Computed values

| Compound | System | Theory | Remark | C 1s binding energy (referenced to the vacuum level of the adsorbate-free surface, calibrated to one measured line) [eV] |
|---|---|---|---|---|
| (101) face of alpha-cristobalite SiO2 carrying 4.9 hydroxyls per square nanometre as single silanols | C atom (in C8H23OSb2Si2; bonded to 3 H and Si; one of 6 alike) of the adsorbed product of the step O-Sb(OEt)2* + Sb(SiMe3)3 → O-Sb(OEt)(Sb(SiMe3)2)* + SiMe3(OEt) (earlier: Sb(OEt)3 binds at O-H and loses OEt as EtOH), 0.61 nm⁻² coverage | r²SCAN ΔSCF on r²SCAN+rVV10 geometries | its lab check passed, but had no case like this; the product may have lower forms; less sure, as electrons probably drifted into a level that the hole pulls down | 289.82 |
| pristine (001) facet of m-HfO2 | C atom (bonded to H and 2 O, and to O of the surface) of intact adsorbed HCOOH, 0.95 nm⁻² coverage | PBEsol ΔSCF on r²SCAN+rVV10 geometries | its lab check passed, but had no case like this; the surface is metastable, as it has a lower form; at best metastable, as a reacted form is lower; a bond of the surface opens | 295.06 |
| bare amorphous Al2O3 | C atom (bonded to 2 C and O, and to O of the surface) of intact adsorbed acetylacetone (enol), coverage 0.90 per nm² | PBEsol ΔSCF on r²SCAN+rVV10 geometries | one small patch, and a learned potential made the glass; at best metastable, as a reacted form is lower | 294.14 |
| bare β-Si3N4(0001) | C atom (bonded to 3 H and N; one of 4 alike) of intact adsorbed SiMe2(NMe2)2, coverage 0.67 per nm² | PBEsol ΔSCF on r²SCAN+rVV10 geometries | its lab check passed, but had no case like this; the surface is metastable, as it has a lower form; at best metastable, as a reacted form is lower | 291.18 |